Task: estimate the DD-r2SCAN result for an Ir atom occupying a Ti lattice site in tetragonal TiSrO3 (space group No. 140) (total magnetization (μB): 1 for q = 0, 0 for q = -1) (remark: depends on the cell's size; may include a distortion of the host itself).
Answer: charge-state transition level (0/-) referenced to the VBM 2.10 eV and charge-state transition level (0/-) under the CBM 1.65 eV

Task: estimate the r2SCAN+rVV10 with HSE06 band edges result for a Ca atom occupying a Ge lattice site in cristobalite-like GeSe2 (space group No. 122).
Answer: charge-state transition level (0/2-) referenced to the VBM 1.14 eV and charge-state transition level (0/2-) under the CBM 1.24 eV

Task: estimate the ωB97M-V//ωB97X-D3(BJ) result for gaseous CoCp(C2Me2) (name: (2-butyne)(cyclopentadienyl)cobalt) (remark: a ground state's spin is unsure; spin-contaminated).
Answer: energy of the relaxed cation relative to the cation at the neutral geometry -0.72 eV

Task: estimate the r2SCAN-D4/SMD//B3LYP-D4 result for the aqueous cleavage of the Si-N bond of SiF3-NHSi(CH3)3 (a cluster model of SiCN) by water (3 further explicit waters, in pure water, associative path) (remark: this method missed its lab check; in ωB97M-V/SMD it lies below a neighboring minimum, so is no barrier from that side).
Answer: ΔG‡(TS2, H transfer) measured from the separated reactants at 25 °C 14.0 kJ/mol and Gibbs energy ΔG of transition state 3 (hydrogen transfer step) with respect to infinitely separated reactants at 25 °C 7.2 kJ/mol

Q: What does harmonic transition-state theory on r2SCAN+rVV10//rev-vdW-DF2 give for the surface reaction TiF(ads) + H(ads) → Ti(ads) + HF(ads) on Ti5Si3(0001), Si/Ti-terminated (remark: the same calculation in rev-vdW-DF2 missed its lab check on barriers; run without spin, with rev-vdW-DF2's change with spin added; the program warned about an electronic state)?
A: The log10 of the forward rate constant in s⁻¹ at 200 °C, per site at unit coverages is -21.6, the log10 of the forward rate constant in s⁻¹ at 300 °C, per site at unit coverages is -15.4, the log10 of the forward rate constant in s⁻¹ at 400 °C, per site at unit coverages is -11.1 and the log₁₀(k_−1/s⁻¹), reverse step, per site with θ = 1 for each reacting adsorbate, T = 300 °C is 12.9.

Q: What does CCSD(T)//ωB97X-D3(BJ) give for the gas-phase dissociative ionization e⁻ + Ge(allyl)Cl3 → Ge(allyl)Cl2⁺ + Cl + 2 e⁻ (remark: not checked against measurements)?
A: The thermochemical threshold at 0 K is 11.52 eV.

Q: What does RPBE ΔSCF on r2SCAN+rVV10 geometries give for a C atom (in C6H12NSi2; bonded to 3 H and Si; C-Si 1.87 Å; one of 2 alike) of reacted SiMe3(NHSiMe3) (split into C6H12NSi2 (on Ti) and 7 × H (on Ti)) on adsorbate-free Ti (0001) facet (surface coverage 0.84 nm⁻²) (remark: its lab check passed, but had no case like this; other products may be lower; the hole is probably overscreened in this small cell; a charge-transfer final state, so the main line may lie higher)?
A: The C 1s binding energy (referenced to the Fermi level, calibrated to one measured line) is 284.48 eV.

Q: What does r2SCAN ΔSCF on HSE06 geometries give for an O atom (bonded to 2 Al at 1.72 to 1.73 Å and 1 In at 2.24 Å; 2.9 Å from the defect's centre; 0.6 Å into the amorphous In3GaZn2O8 from the interface) at an O vacancy (charge 0; 1.2 Å into the amorphous Al2O3 from the interface) in a stack of all-amorphous Al2O3-on-In3GaZn2O8 stack (remark: atoms' shifts narrowly missed their lab check; one small model of the interface)?
A: The O 1s core-level shift (CLS) referenced to the same atom in the defect-free cell is -0.19 eV.

Task: estimate the PBEsol ΔSCF on r2SCAN+rVV10 geometries result for a surface O atom (bonded to 2 H and 2 La; donating an H bond to O; 0.2 Å above the adsorbate-free surface's top heavy atom) beside reacted B2H6 (rearranged) on hydroxylated h-La2O3(0001) with 10.0 OH nm⁻² (surface coverage 0.83 nm⁻²) (remark: its lab check passed, but had no case like this; one of several forms of this termination; the surface is metastable, as it has a lower form; other products may be lower; a little less sure, as it converged slowly).
Answer: O 1s BE (vs. E_vac of the adsorbate-free surface, one-point calibration to experiment) 536.28 eV

Q: What does HSE06 give for a B atom occupying an As lattice site in Al2SbAs (space group No. 115) (ordered alloy)?
A: The nearest-neighbor B-Al distance (charge state 0) is 2.09 Å, the distance of the B atom from the lattice site, charge 0 is 0.01 Å, the nearest-neighbor B-Al distance (charge state -1) is 2.15 Å, the distance of the B atom from the lattice site, charge -1 is 0.05 Å, the nearest-neighbor B-Al distance (charge state -2) is 2.10 Å and the distance of the B atom from the lattice site, charge -2 is 0.01 Å.

Task: estimate the HSE06-D3(BJ)//r2SCAN+rVV10 with a ωB97M-V cluster correction result for the etch step (*N)SiF3 + Cl(g) → *N• + SiClF3(g) (Cl• breaking the last Si-N back bond, from the Si side; once the site has reacted with 2 HF) on β-Si3N4(0001) (θ_F = 6.0 nm⁻², θ_NH = 6.0 nm⁻²) (A = 1.50 nm² per surface cell) (remark: r2SCAN+rVV10 missed its lab check on barriers; semilocal DFT tends to lower or remove radicals' barriers; without the halogen atom's spin-orbit coupling).
Answer: energy of the transition state relative to the isolated reactants 0.43 eV

Task: estimate the rev-vdW-DF2 result for a single Ge adatom on monolayer h-BN (remark: not checked against measurements).
Answer: Eb of the adatom relative to the free atom (negative = bound) -0.641 eV

Q: What does RPBE//r2SCAN+rVV10 give for the reaction HCl(g) → HCl(surface, split or whole) on α-quartz SiO2(10-10) with 7.6 vicinal silanols per nm², after adsorbing 3.1 HCl per nm² (1.31 nm² cell) (remark: not checked against measurements)?
A: The average reaction energy from zero to this coverage is 0.00 eV and the mean energy of reaction for raising the coverage from 1.5 per nm² to this value is 0.02 eV.

Q: What does r2SCAN give for interstitial Pd in tetragonal PbTiO3 (space group P4mm)?
A: The Bader charge of the Pd atom in charge state +2 is 0.76 e, the Bader charge of the Pd atom in charge state +1 is 0.47 e and the Bader charge of the Pd atom in charge state 0 is 0.13 e.

Q: What does harmonic transition-state theory on r2SCAN+rVV10//rev-vdW-DF2 give for the reaction Sc(MeCp)3* → Sc(cyclo[C(CH2)CHCHCHCH])(MeCp)2* + H* on Al/Sc-terminated Al3Sc(111) precovered with 2.5 CH3CH(CH2)CH3 per nm² (lateral cell area: 2.03 nm²) (remark: the same calculation in rev-vdW-DF2 missed its lab check on clean surfaces' barriers; the surface itself rearranges; the layer rearranges into a higher form than its reference, and a lower one may exist; any barrier to entering the layer is left out; may be too fast, as any rise to the separated fragments isn't counted)?
A: The log₁₀ of the reaction probability per gas-surface collision at 300 °C, without blocking by the layer is -4.2.

Q: What does HSE06 ΔSCF on r2SCAN+rVV10 geometries give for an O atom (bonded to C and Al, and to Mg of the surface) of intact adsorbed AlMe2(OiPr) on bare MgO(100) (coverage 0.71 per nm²) (remark: not checked against measurements)?
A: The shift in oxygen 1s binding energy from that of oxygen bonded to carbon and aluminum in dimethylaluminium isopropoxide vapour is -1.20 eV.